DFT results

Compound; Space group; System; Functional; Result
PbSi3C; C2/m; at 4 GPa; LDA; density of states within about 0.2 eV of the Fermi level 0.220 states/eV per atom
CoNiSi2; Pmn21; -1% biaxial strain in the (001) plane; PBE; density of states within about 0.2 eV of the Fermi level 0.337 states/eV per atom
PbBa3O; Pm-3m; on the lattice of Sr3PbO; vdW-DF-cx; "density of states within about 0.2 eV of the Fermi level 0.198 states/eV per atom; shear modulus (Hill average) 40.64 GPa; Young's modulus (Hill average) 104.7 GPa; elastic constant C11 151.8 GPa; elastic constant C12 47.57 GPa; elastic constant C44 34.38 GPa"
IrLaSi3; I4mm; -; LAK; density of states within about 0.2 eV of the Fermi level 0.293 states/eV per atom
Ni3Co3Pt2; P4mm; -; LAK; "density of states within about 0.2 eV of the Fermi level 0.791 states/eV per atom; spin polarisation near the Fermi level -68.31 %; largest spin moment on one atom 2.114 μB"
Ta5C2N3; R-3m; at 8 GPa; PBEsol; density of states within about 0.2 eV of the Fermi level 0.370 states/eV per atom
CrSi2 (chromium disilicide); Fm-3m; -; PW91; "density of states within about 0.2 eV of the Fermi level 0.508 states/eV per atom; mean Fermi velocity 5.951 10⁵ m/s; spin polarisation near the Fermi level -2.15 %; largest spin moment on one atom 2.606 μB; energy relative to the P6422 structure 483.9 meV/atom"
HfVSe4; -; sheet, +4% biaxial strain in its plane; LDA; "density of states within about 0.2 eV of the Fermi level 0.602 states/eV per atom; spin polarisation near the Fermi level 87.73 %; largest spin moment on one atom 1.097 μB"
ordered Zr0.5Ti0.5MoSi2; Pmm2; -2% uniaxial strain along [001]; PBE; "density of states within about 0.2 eV of the Fermi level 0.531 states/eV per atom; uniaxial stress, positive in tension -2.594 GPa"
ScS (scandium monosulfide); Fm-3m; on the lattice of LaS; LDA; "density of states within about 0.2 eV of the Fermi level 0.903 states/eV per atom; mean Fermi velocity 4.645 10⁵ m/s; shear modulus (Hill average) 13.53 GPa; Young's modulus (Hill average) 28.19 GPa; elastic constant C11 18.70 GPa; elastic constant C12 6.04 GPa"
AlCuCoTi; P4mm; -; r2SCAN; "density of states within about 0.2 eV of the Fermi level 0.656 states/eV per atom; mean Fermi velocity 2.940 10⁵ m/s"
Hg3Au; Pm-3m; -; PBE; density of states within about 0.2 eV of the Fermi level 0.381 states/eV per atom